Simulation summary

Y4Cd2MgZnAs4O4 (I-42m) by LDA (remark: doubtful: it includes the strain energy of another functional's geometry) -> mixing energy relative to Y2CdZnAs2O2 and Y2CdMgAs2O2 in the P-4m2 structure 1.973 meV atom⁻¹